## LaHBr2 (P63/mmc)
r2SCAN+rVV10 results
nearest neighbours (La–H): 2.36 Å
nearest neighbours (La–Br): 3.07 Å

## Sr₂Nb₅O₉ (P4/mmm)
r2SCAN results
nearest neighbours (Nb–O): 1.94 Å
nearest neighbours (Sr–O): 2.77 Å

## InCr₄S₈ (F-43m)
r2SCAN results
nearest neighbours (Cr–S): 2.35 Å
nearest neighbours (In–S): 2.44 Å

## SrNi2(PO4)2·2H2O (C2/m)
r2SCAN+U results
nearest neighbours (H–O): 0.97 Å
nearest neighbours (P–O): 1.52 Å
nearest neighbours (Ni–O): 2.04 Å
nearest neighbours (Sr–O): 2.62 Å

## Sc₃AsS₂ (Immm)
r2SCAN results
nearest neighbours (Sc–S): 2.64 Å
nearest neighbours (Sc–As): 2.65 Å

## Hf₃Rh₂In₃ (P-62m)
r2SCAN results
nearest neighbours (Hf–Rh): 2.76 Å
nearest neighbours (Rh–In): 2.92 Å

## ε-Fe₂O₃
r2SCAN+U results
nearest neighbours (Fe–O): 1.87 Å

## LaScS₃ (Pnma)
r2SCAN results
nearest neighbours (Sc–S): 2.54 Å
nearest neighbours (La–S): 2.88 Å

## Ca6In2O (Fm-3m)
r2SCAN results
nearest neighbours (Ca–O): 2.39 Å
nearest neighbours (Ca–In): 3.52 Å

## LaInO₃ (P6₃/mmc)
r2SCAN results
nearest neighbours (In–O): 2.07 Å
nearest neighbours (La–O): 2.43 Å

## Ba2YFeO5 (P21/c)
r2SCAN+U results
nearest neighbours (Fe–O): 1.88 Å
nearest neighbours (Y–O): 2.18 Å
nearest neighbours (Ba–O): 2.63 Å

## Tl₂HgSnSe₄ (I-42m)
r2SCAN+rVV10 results
nearest neighbours (Sn–Se): 2.55 Å
nearest neighbours (Hg–Se): 2.72 Å
nearest neighbours (Tl–Se): 3.37 Å

## ZnSc₂GeO₆ (R3)
r2SCAN results
nearest neighbours (Ge–O): 1.86 Å
nearest neighbours (Zn–O): 1.98 Å
nearest neighbours (Sc–O): 2.06 Å

## double perovskite Sr₂AlTaO₆ (Fm-3m)
r2SCAN results
nearest neighbours (Al–O): 1.91 Å
nearest neighbours (Ta–O): 1.98 Å
nearest neighbours (Sr–O): 2.75 Å

## Er2V2O7 (Fd-3m)
r2SCAN+U results
nearest neighbours (V–O): 1.93 Å
nearest neighbours (Er–O): 2.15 Å

## BaGdO₃ (R-3c)
r2SCAN results
nearest neighbours (Gd–O): 2.22 Å
nearest neighbours (Ba–O): 2.71 Å

## Zn₃Te₂Se (Cc)
r2SCAN+rVV10 results
nearest neighbours (Zn–Se): 2.46 Å
nearest neighbours (Zn–Te): 2.62 Å

## Ba₂N (R-3m)
r2SCAN+rVV10 results
nearest neighbours (Ba–N): 2.74 Å

## BaAlSi₅O₂N₇ (P1)
r2SCAN results
nearest neighbours (Si–O): 1.62 Å
nearest neighbours (Si–N): 1.68 Å
nearest neighbours (Al–O): 1.77 Å
nearest neighbours (Ba–N): 2.73 Å

## Cu3VTe3S (R3m)
r2SCAN results
nearest neighbours (V–S): 2.20 Å
nearest neighbours (Cu–S): 2.28 Å
nearest neighbours (V–Te): 2.55 Å

## LiC₂HO₄·H₂O (P1)
r2SCAN+rVV10 results
nearest neighbours (H–O): 0.98 Å
nearest neighbours (C–O): 1.21 Å
nearest neighbours (Li–O): 2.00 Å

## CuTiO₃ (P-1)
r2SCAN results
nearest neighbours (Ti–O): 1.84 Å
nearest neighbours (Cu–O): 1.92 Å

## Pb₂LuAl₃O₈ (Pn-3m)
r2SCAN results
nearest neighbours (Al–O): 1.73 Å
nearest neighbours (Lu–O): 2.22 Å
nearest neighbours (Pb–O): 2.35 Å

## ordered MgTe₀.₅Se₀.₅ (P3m1)
r2SCAN+rVV10 results
nearest neighbours (Mg–Se): 2.57 Å
nearest neighbours (Mg–Te): 2.74 Å